Calculated properties

r²SCAN predicts that interstitial C in NTa in P-62m, hexagonal (most stable site, C takes a site of N and pushes that atom out, C next to 5 Ta, host N displaced off the lattice sites, C taken from CH4 with release of H2) (remark: not checked against measurements; the lowest interstitial has a host atom off its site, which may take a high barrier to reach; in the undisturbed crystal it would dissolve less, bind to vacancies much more strongly and perhaps move faster) has a solution energy (without zero-point energy) of 3.32 eV and a solution energy (with zero-point energy) of 2.79 eV. r²SCAN predicts that the 7 non-hydroxyl O atoms (those within 4 Å of the defect) at two interstitial H from a split H2 (charge 0; as one H on metal and a hydroxyl; the metals nearest to either H are Zn at 1.6 Å, Ga at 2.5 Å, Zn at 2.5 Å, Ga at 3.2 Å and In at 3.7 Å) in amorphous InGaZnO4 of low density (4.75 g/cm³) (remark: not checked against measurements; a learned potential made the glass) has a mean initial-state O 1s binding-energy shift (relative to the same atoms without the defect) of -0.05 eV. r²SCAN predicts that interstitial Re in MoP in P-6m2, hexagonal has a Bader charge of Re of -0.34 e, a magnetic moment of Re of 0 μB, a relaxation volume of 24.9 Å³, a shortest Re-P distance of 2.18 Å and a shortest Re-Mo distance of 2.47 Å. HSE gives a complex of an Al substitutional on La and a missing O atom in A-La₂O₃ (charge -1, spin 1/2, on the O site with 4 La at a mean 2.39 Å, about Cs symmetry, nucleus: La with 7 O at 2.36 to 2.77 Å, 4.01 Å from the atom with the most spin, mean of 2 alike) (remark: hardly checked against measurements for such a metal; the orbital term is left out, and may be large; the isotropic part lacks core polarization) a principal ¹³⁹La hyperfine value (smallest in size) of 7.14 MHz, a principal ¹³⁹La hyperfine value (middle in size) of 7.48 MHz and a principal ¹³⁹La hyperfine value (largest in size) of 8.05 MHz. r²SCAN predicts that an In atom (bonded to 5 O; to 6 O without the defect; 2.88 Å from the defect) at an O vacancy holding two H (charge 0; as two H on metals; the missing O was bonded to 2 In and 2 Ga; nearest metals Ga at 1.6 Å, Ga at 1.9 Å, In at 2.9 Å, In at 3.4 Å and In at 3.5 Å) in In-Ga-Zn oxide (amorphous, 3:2:1 metal atomic ratio) (remark: such values missed their lab check, which had only other elements; a learned potential made the glass; includes a lasting rearrangement of the glass) has a quadrupole coupling C_Q of ¹¹⁵In of -189 MHz and a field-gradient asymmetry η of 0.47. r2SCAN ΔSCF gives a Zn atom (neighbours O at 1.99, 1.99, 1.99 and 2.07 Å; H at 1.78 Å; nearest metal Zn at 2.93 Å; 1.78 Å from the defect) at an O vacancy with one H 2.9 Å away (charge -1; as H on metal; the missing O was bonded to 1 In and 3 Zn; the metals nearest to the vacant site are Zn at 1.5 Å, Zn at 1.6 Å, Zn at 1.9 Å, In at 2.7 Å and In at 2.9 Å) in a-InZnO (In:Zn = 1:2) (remark: not checked against measurements; a learned potential made the glass; metals trap two of the electrons, and in HSE06 such forms are almost never as stable as charge +1; without the cell's charged background, about 0.2 eV higher per unit of positive charge) a core-level Zn 2p binding-energy shift (relative to its element's mean in the defect-free film) of -0.13 eV. r2SCAN+rVV10//rev-vdW-DF2 predicts that the reaction CH2N* → CH2* + N* on Si/Ti-terminated Ti5Si3(0001) (remark: the same calculation in rev-vdW-DF2 missed its lab check; run without spin, with rev-vdW-DF2's change with spin added; the program warned about an electronic state) has an activation barrier from the adsorbed reactant of 1.07 eV. RPBE predicts that ZrB2 in P6/mmm (AlB2-type structure, in tension along [0001], other stresses relaxed) (remark: not checked against measurements) has an engineering tensile strain at the peak stress of 30 %. r²SCAN gives a pair of substitutional copper (replacing rhodium) and interstitial nitrogen atoms in Rh in Fm-3m, cubic (108-site supercell) a Cu-N distance (in the most stable configuration found) of 3.32 Å. ωB97M-V/SMD//B3LYP-D4 predicts that the first transition state in the aqueous cleavage of the Ga-N bond of GaCl2(H2O)-NHGa(OH)2(H2O) (a cluster model of GaN) by F⁻ (3 further explicit waters, etchant at 1 mol/L, a path on which the metal first binds the new group; at this point: Ga-F forms and 2 H transfers) has a Ga-N Wiberg bond order (bond to the leaving group) of 0.54, an intrinsic atomic orbital charge on the central Ga of 1.03 e, an intrinsic atomic orbital charge on the leaving N of -0.95 e and a Ga-F Wiberg bond order (forming bond) of 0.15. HSE gives an Ag substitutional on Al in corundum (Al₂O₃) (net spin 0 μB at charge +2 and 1 μB at charge +1) (remark: such energies were too low in their lab check) a vertical emission energy if radiative (electron capture at charge +2) of 6.24 eV and a vertical photoionization energy (hole release from charge +2) of 1.87 eV. TASK on r2SCAN+rVV10 geometries predicts that (001)-oriented polar orthorhombic Hf₀.₅Zr₀.₅O₂ (space group Pca2_1) between short-circuited oxygen-terminated IrO₂(100) electrodes (8 cation planes thick, ordered alloy, rutile IrO2 strained to fit the film, abrupt single-domain model, polarization counted from cubic fluorite, with 1 O added for each outermost cation at its top interface, polarized toward the top interface) (remark: not checked against measurements; carriers spilled into the film in r2SCAN+rVV10, so barriers and fields reflect a pinned band edge, not the interface) has an out-of-plane electric field in the film (negative if it opposes the polarization) of 8.5 MV/cm. r2SCAN+rVV10 gives the band of the wag of GeH2 bonded to two Ge (one mode per cell) at the reacting site after the step Ge2H6(g) → Ge2H5* + H* (at neighbouring atoms of two dimers in one row (bare Si and bare Ge)) on clean Si(001)-(2×1) surface (2.4 nm² cell) (remark: the product may have lower forms) a share of the named motion in the band of 75 %. r2SCAN+rVV10 predicts that CF₄ adsorbate on a clean bixbyite Y₂O₃(111) slab (coverage 0.52 per nm², intact) has a shortest bond from adsorbate F to surface Y of 2.78 Å and a largest change in C-F bond length on adsorption of -0.019 Å. r²SCAN predicts that an O atom (bonded to 2 Ga and 2 Zn; 3.99 Å from the defect) at interstitial H (charge -1; as H on metal; nearest metals Zn at 1.6 Å, In at 1.9 Å, Ga at 3.4 Å, Zn at 3.5 Å and Zn at 3.5 Å) in In-Ga-Zn oxide (amorphous, 2:1:2 metal atomic ratio) (remark: not checked against measurements; a learned potential made the glass; usually not the lowest form at this charge; without the cell's charged background, about 0.2 eV higher per unit of positive charge; with the core hole its sign may differ) has an initial-state O 1s binding-energy shift (relative to its element's mean in the defect-free film) of -0.32 eV and an initial-state O 1s binding-energy shift (relative to the same atom without the defect) of 0.08 eV. r2SCAN molecular dynamics gives one impact of a neutral 5 eV F atom on a-SiO₂ surface at a free OH coverage of 1.4 per nm² (incident along the normal, aimed at a point 0.1 Å from the highest Si atom, on a line that passes 1.28 Å from O at the top and 1.96 Å from H 0.1 Å above the top, slab at 0 K, depths below the host's highest atom, negative above it) (remark: one trajectory, not a mean; a learned potential made the glass) a depth of the projectile (at 85 fs) of -0.60 Å, a depth of the projectile (at 125.5 fs) of -0.43 Å, a depth of the projectile (at 184.7 fs) of 0.10 Å, a depth of the projectile (at 263.8 fs) of 0.71 Å, a depth of the projectile (at 304.3 fs) of 0.84 Å and a depth of the projectile (at 385.3 fs) of 0.80 Å. r2SCAN+rVV10//rev-vdW-DF2 predicts that adsorbed SiH₃SiH₂SiH₂ on the mixed Ru/Si-terminated (110) surface of CsCl-type RuSi with a precoverage of 12.3 O atoms per nm² (0.97 nm² cell) (remark: the same calculation in rev-vdW-DF2 missed its lab check on clean surfaces; the surface itself rearranges; the layer rearranges into a lower form than its reference; an adsorbate has partly split; the search may have missed a lower arrangement of the layer; may include a further rebuilding of the surface) has a change in adsorption energy from the clean surface (positive if weaker) of 3.28 eV. HISS gives tin substituting for gallium together with added fluorine near the amorphous HfO₂/amorphous InGaZnO₄ interface (1.1 Å into the amorphous InGaZnO4 from interface 1) (remark: one site in one model; a metastable level in HSE06; includes a wider rearrangement of the stack; the same calculation in HSE06 missed its lab check) a transition level above valence band of amorphous InGaZnO4 (+1/0) of 1.87 eV. ωB97X-D3(BJ) gives gaseous PtH3Cp a dipole moment of 2.07 D. r2SCAN+rVV10//rev-vdW-DF2 gives CH₃N(CH)CHC(CH₂)O_ad → CH₃NCHC(CH₂)O_ad + CH_ad on NiSi(010) (Ni/Si-term., b < a < c) (remark: the same calculation in rev-vdW-DF2 missed its lab check) an activation barrier from the adsorbed reactant of 1.23 eV. PBEsol at r2SCAN's lattice gives a complex of an Ag substitutional on Zn and an Al substitutional on Zn in wurtzite OZn (charge 0, C1 symmetry) a mean distance from Al to 4 O neighbours (for the defect's Al) of 1.794 Å. r²SCAN gives Mg on In's site next to a vacancy of In in bixbyite In2O3 in Ia-3 (on the In site with 6 O neighbours at a mean 2.18 Å and the In site with 6 O neighbours at a mean 2.19 Å, net spin 0 μB at charge -2 and 1 μB at charge -3, in a metastable form at charge -2) (remark: one charge is never the lowest (negative U); a lower electronic state was found; the pair isn't bound at some charges; one vibration describes it poorly; from an extrapolated curve; such values missed their lab check) a Huang Rhys factor (charge -3, from the geometry of charge -2) of 110. PBEsol on r2SCAN geometries predicts that interstitial Ge in amorphous Ta₂O₅ (charge +4, Fermi level at mid-gap, mean over cells' lowest sites) (remark: not checked against measurements; a learned potential made the glass) has a solution energy (against bulk Ge) of -1.11 eV and a solution energy (against a free Ge atom) of -5.26 eV. r2SCAN+rVV10//rev-vdW-DF2 gives the ALD surface step IrCl(CO)₃* + B* → Ir(CO)₃* + BCl* on Ir(111) with 21.3 nm⁻² of preadsorbed B (1.03 nm² cell) (remark: the same calculation in rev-vdW-DF2 missed its lab check on clean surfaces' barriers; the search may have missed a lower arrangement of the layer) an energy of the transition state less that on the clean surface, both relative to the gas of 2.26 eV. PBEsol on HSE06 geometries gives a complex of a Ti substitutional on Si and interstitial H in 4H-CSi (4H polytype, charge 0, spin 1/2, on the quasi-cubic site of Si, about Cs symmetry, nucleus: Si with 4 C at 1.83 to 1.90 Å, 3.16 Å from the atom with the most spin, mean of 2 alike) (remark: this charge is never the stable one) a net spin on the atom (in its Voronoi cell) of 0.005 electrons. rev-vdW-DF2 predicts that an ordered monolayer of the sulfonic acid C10H5F17O3S (R-SO3H → RSO3* + H*, R = 1H,1H,2H,2H-perfluorodecyl, H* on a surface anion) on rutile TiO₂, clean (110) surface (remark: not checked against measurements; sensitive to the slab's thickness; a small difference, which magnifies errors) has a reaction energy per added molecule (on going from 2.09 to 2.61 per nm², negative if favourable) of -2.7 eV and a reaction energy per added molecule (on going from 2.61 to 3.49 per nm², negative if favourable) of -1.2 eV. transition-state theory on r2SCAN+rVV10 predicts that one NH3 molecule in glassy TiSi₂O₆ (remark: not checked against measurements; a learned potential made the glass; uncertain by an order of magnitude or more; a real film may be far more permeable; in some cells one of the path's saddles is unconfirmed, so the barrier may be too low, or a lower path may be missing, or counted from a lower form of the glass) has a log10 of the permeability in mol/(m s Pa) (dilute gas, 200 °C, median over 5 cells) of -20.4, a log10 of the permeability in mol/(m s Pa) (dilute gas, 400 °C, median over 5 cells) of -19.1 and a log10 of the permeability in mol/(m s Pa) (dilute gas, 900 °C, median over 5 cells) of -17.5. ωB97X-D3(BJ) gives the transition state of the gas-phase addition MoOCl3 + BCl3 → Mo(BCl2O)Cl4 (doublet path, step 1 of 2) a B-Cl distance (bond that the reaction breaks) of 1.85 Å, a B-Cl Mayer bond order (bond that the reaction breaks) of 0.95, a Mo-Cl distance (bond that the reaction forms) of 2.65 Å, a Mo-Cl Mayer bond order (bond that the reaction forms) of 0.42, a B-O distance (bond that the reaction forms) of 1.96 Å and a B-O Mayer bond order (bond that the reaction forms) of 0.37. HSE06-D3(BJ) on r2SCAN+rVV10 geometries gives a bilayer of GaSe-type Ga2SeTe (Se-Ga-Ga-Te from the bottom) on GaSe-type Ga2SeTe (Te-Ga-Ga-Se from the bottom) midway between AbbA BccB and AbbA CaaC stacking (sites lettered from the bottom, anions in capitals) (remark: not checked against measurements; sensitive to the layer spacing, which this method didn't relax) an energy relative to AbbA BccB stacking of 26.57 meV per unit cell. r²SCAN predicts that interstitial O near the SiO₂/Si₀.₇₅Ge₀.₂₅(001) interface, with Si₀.₇₅Ge₀.₂₅ strained to match Si (1.8 Å into the Si0.75Ge0.25 from interface 1, bonded to 2 Si at charge 0, bonded to 2 Si at charge -2, Fermi level at the VBM of Si0.75Ge0.25, against O2 molecules) (remark: one site in one model; the defect moves or rebonds away from this site; not checked against measurements) has a formation energy (charge 0) of -3.95 eV. LAK on r2SCAN geometries predicts that an O atom (bonded to 3 Ga; 3.03 Å from the defect) at an O vacancy holding one H (charge +1; as H on metal; the missing O was bonded to 2 Ga and 1 Zn; nearest metals Ga at 1.7 Å, Zn at 3.0 Å, Ga at 3.0 Å, Ga at 3.2 Å and Ga at 3.5 Å) in amorphous Ga-Zn oxide (Ga:Zn = 2:1) (remark: such values missed their lab check; a learned potential made the glass; includes a lasting rearrangement of the glass) has a quadrupole coupling C_Q of ¹⁷O of 4.26 MHz. r²SCAN predicts that a Ga atom (bonded to 4 O; 2.45 Å from the defect) at an O vacancy holding one H (charge -1; as H on metal; the missing O was bonded to 2 In and 1 Ga; nearest metals In at 1.9 Å, Ga at 1.9 Å, In at 2.4 Å, Zn at 2.6 Å and Zn at 3.3 Å) in In-Ga-Zn oxide (amorphous, 2:1:3 metal atomic ratio) (remark: not checked against measurements; a learned potential made the glass; it may ionize in a larger cell; metals trap two of the electrons, and in HSE06 such forms are almost never as stable as charge +1; without the cell's charged background, about 0.2 eV higher per unit of positive charge; with the core hole its sign may differ) has an initial-state Ga 1s binding-energy shift (relative to its element's mean in the defect-free film) of 0.02 eV and an initial-state Ga 1s binding-energy shift (relative to the same atom without the defect) of -0.10 eV.